When the reaction [Sn(OH)<sub>6</sub>]²⁻ + C<sub>2</sub>H<sub>5</sub>NO<sub>2</sub> ⇌ [Sn(C<sub>2</sub>H<sub>4</sub>NO<sub>2</sub>)(OH)<sub>5</sub>]²⁻ + H<sub>2</sub>O in aqueous solution (ligand, in any protonation state: glycinate) is calculated with PBE0-D3(BJ)/SMD//B3LYP-D4 with no outer waters (remark: not checked against measurements, and ωB97M-V/SMD's mean absolute error on binding constants is 9.3 log units), the logarithm of the equilibrium constant (log_10 K) at 25 °C is 4.1.
We ran RPBE at r²SCAN's lattice on the C<sub>O</sub>-Ga<sub>Zr</sub> complex in monoclinic zirconium(IV) oxide (charge state +2, 3-fold coordinated O site, C1 symmetry) and found that its average C–O bond length over 2 bonds to the defect C is 1.344 Å.
We ran HSE06 ΔSCF on r²SCAN geometries on an In atom (with a share of the trapped electrons; neighbours O at 2.11, 2.27 and 2.28 Å; nearest metal In at 2.94 Å; 2.64 Å from the defect) at an O vacancy holding one H (charge -1; as H on metal; the missing O was bonded to 2 In and 2 Zn; nearest metals Zn at 1.7 Å, In at 2.2 Å, Zn at 2.3 Å, In at 2.6 Å and Zn at 3.7 Å) in a-InGaZnO (In:Ga:Zn = 3:1:1) (remark: not checked against measurements; a learned potential made the glass; it may ionize in a larger cell; metals trap two of the electrons, and in HSE06 such forms are almost never as stable as charge +1; without the cell's charged background, about 0.2 eV higher per unit of positive charge) and found that its In 3d XPS binding energy shift vs. the mean over In atoms in the defect-free film is -0.64 eV.
When a single Ag adatom on Al(100) is calculated with PBEsol (remark: the same calculation in r2SCAN+rVV10 missed its lab check on metal adatoms), the adatom adsorption energy, E<sub>ads</sub> = E(slab+atom) − E(slab) − E(atom) is -3.027 eV.
We ran r²SCAN+rVV10 on a surface O atom (bonded to H and Zn; accepting an H bond from O; 0.6 Å above the adsorbate-free surface's top heavy atom) beside the adsorbed product of the step O-SnMe3* + H2O → O-SnMe2(OH)* + CH4 (earlier: SnMe4 binds at O-H and loses Me as CH4) on hydroxylated wurtzite ZnO(0001), with 5.6 bridging OH per nm² (coverage 0.92 per nm²) (remark: the slab has an unscreened polarization field; the product may have lower forms) and found that its interatomic distance between bonded O and H atoms is 0.96 Å, its interatomic distance between bonded O and Zn atoms is 1.95 Å and its hydrogen-bond distance to the H of the donor O–H group is 1.53 Å.
When an adatom of Pd on free-standing monolayer 1T-ZrS2 is calculated with rev-vdW-DF2 (remark: not checked against measurements), the binding energy of the free neutral atom to the sheet (positive if bound) is 3.67 eV.
When gaseous Gd(bipy)(S2CNEt2)3 (from the crystal with space group P21/c, 4 formula units per primitive cell) is calculated with rev-vdW-DF2, the total dipole moment is 5.16 D, the average Gd-S bond distance is 2.832 Å and the average Gd-N bond distance is 2.548 Å.
When the band of the O-H stretch of hydrogen-bonded OH bonded to Ga and In (the higher in wavenumber of 2 such; one mode per cell) at the reacting site after the step O-H* + WF6 → O-WF5* + HF on InGaZnO<sub>4</sub> (amorphous, surface OH: 6.9 nm⁻²) (supercell cross-section 1.2 nm²) is calculated with rev-vdW-DF2 (remark: such values missed their lab check in r2SCAN+rVV10; one small patch, and a learned potential made the glass; the product may have lower forms), the harmonic wavenumber is 3509 1/cm.
When the reaction HBr* → Br* + H* on Si-terminated Mo<sub>3</sub>Si(110) precovered with 7.4 Br per nm² (cell cross-section 1.35 nm^2) is calculated with harmonic transition-state theory on r²SCAN+rVV10//rev-vdW-DF2 (remark: the same calculation in rev-vdW-DF2 missed its lab check on clean surfaces' barriers; the layer rearranges into a higher form than its reference, and a lower one may exist), the log10(k<sub>f</sub>/s⁻¹) at 200 °C is 2.0, the log10(k<sub>f</sub>/s⁻¹) at 300 °C is 3.8, the log10(k<sub>f</sub>/s⁻¹) at 400 °C is 5.0, the log10 k<sub>b</sub> (s⁻¹ per site, unit coverages) at 300 °C is 3.4 and the base-10 logarithm of the reaction probability per incident gas molecule at 300 °C, if not blocked by the layer is -8.4.
We ran r²SCAN on HSE06 geometries on Ni on Sn's site in rutile SnO2 in P42/mnm (charge +1, spin 1/2, about C2v symmetry, nucleus: O with 1 Ni at 1.91 Å and 2 Sn at 2.09 to 2.11 Å, 2.66 Å from the atom with the most spin, mean of 4 alike) and found that its oxygen-17 quadrupole coupling constant (QCC) is 8.15 MHz and its Voronoi spin population of the atom is 0.040 electrons.
When cyclo[CH<sub>2</sub>CH<sub>2</sub>CH<sub>2</sub>CH<sub>2</sub>CH]* on D0₂₃-ZrAl<sub>3</sub>(110), Al termination is calculated with rev-vdW-DF2, the minimum adsorbate–surface C–Al distance is 2.04 Å and the longest C-C bond length in the adsorbate is 1.55 Å.
We ran r²SCAN+rVV10 on an antiparallel bilayer of GaSe-type AlSe on HfSe2 in AbC CbbC stacking (stacking notation starts at the bottom, capitals mark anions, common in-plane lattice imposed on the layers) (remark: not checked against measurements) and found that its energy relative to AbC AccA stacking is 69.60 meV per unit cell, its vertical separation between the closest atomic planes of neighboring layers is 3.851 Å and its potential step ΔV (upper minus lower vacuum) is 116.7 mV.
When Si on Hf's site next to Ta on Hf's site in HfO2 in Pca21 (charge +1, C1 symmetry, local vibrational mode: the highest of 3) is calculated with HSE06 at r²SCAN's lattice (remark: its lab check passed, but had no case like this; the structure may be metastable in r2SCAN), the harmonic wavenumber is 896 1/cm.
When the gas-phase oxidative addition of HI to the acetylacetonate complex Ir(C<sub>2</sub>H<sub>4</sub>)(acac), yielding the iodine-bearing product IrH(C<sub>2</sub>H<sub>4</sub>)(acac)I (acac: acetylacetonate) is calculated with ωB97X-D3(BJ), the Hirshfeld charge of the iridium atom in the product is 0.25 e.
When the reaction O-H* + TiCl4 → O-TiCl3* + HCl (first ligand exchange) on hydroxylated anatase TiO2(001), with 4.7 terminal OH per nm² (1.28 nm² cell) is calculated with r²SCAN+rVV10 (remark: not checked against measurements), the energy change from the separated reactants to the separated products, at the energetically preferred site found is -0.54 eV.
We ran transition-state theory on r²SCAN+rVV10 on the reaction La-O + NH3 → La-NH2 + H-O of one molecule with one La-O bond in amorphous La2Si2O7 (at one 2.36 Å bond picked for a low transition state, with the attacked La bonded to 7 O, and the leaving O to 3 La at angles of 109° and 110° to the bond) (remark: not checked against measurements; a learned potential made the glass; other bonds change too; the search is unsure in glasses with a metal; the attacked bond doesn't fully break; no tunnelling or back reaction) and found that its log10 of the rate constant in s⁻¹ from the pre-reaction complex at 400 °C is 12.1, its lg r at 400 °C (reaction frequency r per bond in s⁻¹, gas uptake equilibrated at 1 bar) is 3.2, its log10 of the rate constant in s⁻¹ from the pre-reaction complex at 900 °C is 12.6 and its lg r at 900 °C (reaction frequency r per bond in s⁻¹, gas uptake equilibrated at 1 bar) is 4.1.
When Re_i in amorphous Ni<sub>50</sub>Zr<sub>50</sub> (inserted into the largest voids, then relaxed, average over sites) is calculated with PBEsol on r²SCAN geometries (remark: not checked against measurements; a learned potential made the glass; some hops end in hardly any well; other atoms move most in some hops), the E<sub>sol</sub>(TS) of the lowest-barrier hop, ref. bulk Re is 1.52 eV.
We ran RPBE on rescaled r²SCAN geometries on interstitial C in TaSi2 in P6222 (most stable site, C next to 2 Si and 1 Ta, C taken from CH4 with release of H2) (remark: not checked against measurements) and found that its dissolution energy neglecting zero-point vibrations is 4.71 eV and its energy of dissolution (r2SCAN ZPVE included) is 4.20 eV.
We ran PBEsol on Ag substituting for Ru at the Σ3 (111)[1-10] symmetric tilt grain boundary in CsCl-type RuAl (one solute atom per 0.62 nm²) (remark: not checked against measurements) and found that its solute binding energy at the most stable site relative to a substitutional site in bulk RuAl, negative if bound is 0.24 eV.
When an unsupported nanowire of diameter 2.1 nm with its axis along [100], made of cubic PtAl in #198 (116 atoms/cell, cell formula Al<sub>58</sub>Pt<sub>58</sub>) is calculated with RPBE on rescaled r²SCAN geometries (remark: this method missed its lab check on elements' work functions), the electron work function is 4.57 eV.
When the point defect Ta<sub>i</sub> in orthorhombic diantimony triselenide is calculated with HSE06 (remark: a lower state may be missing; the guest may have taken a host atom's site; spin-orbit coupling matters here, and is left out; less sure for a partly filled d or f shell; an unsure finite-size correction; this method missed its lab check), the charge-state transition level (5+/2+) referenced to the VBM is 0.76 eV and the charge-state transition level (5+/2+) under the CBM is 0.68 eV.
When the gas-phase abstraction Rh(cod)Cp + F → Rh(cyclo[CH2CH2CHCHCH2CHCHCH])Cp + HF (cod: 1,5-cyclooctadiene) is calculated with ωB97X-D3(BJ), the Rh Hirshfeld charge (first product) is 0.35 e, the F-H bond length in the second product (bond formed by the reaction) is 0.93 Å, the F-H Mayer BO (bond formed, product 2) is 0.97 and the Hirshfeld (stockholder) charge on the second product's F atom is -0.22 e.
When [WO<sub>3</sub>(C<sub>3</sub>H<sub>4</sub>O<sub>3</sub>)]2− in water (distorted trigonal bipyramidal, singlet, ligand bound by 1 alcohol O and 1 carboxyl O; ligand, in any protonation state: L-lactate) is calculated with ωB97M-V/SMD//B3LYP-D4 with no outer waters, the W–O Wiberg bond order to the ligand's alcohol group is 0.66, the W-O(carboxyl) bond order (Wiberg) is 0.27, the smallest W–O Wiberg index among the oxo groups is 1.41 and the greatest Wiberg BO of any W–oxo bond is 1.44.
When vacancy-containing ZrO<sub>2</sub>, antipolar o-phase (Pbca), 3.12% of O lattice sites unoccupied without compensation (in-plane lattice fixed to that of the (111)-oriented polar phase under +2% biaxial strain, own lowest-energy orientation, Zr<sub>32</sub>O<sub>62</sub> supercell) is calculated with r²SCAN+rVV10, the unit-cell volume per cation site is 34.42 Å^3 and the mean biaxial stress (tension positive) is 7.8 GPa.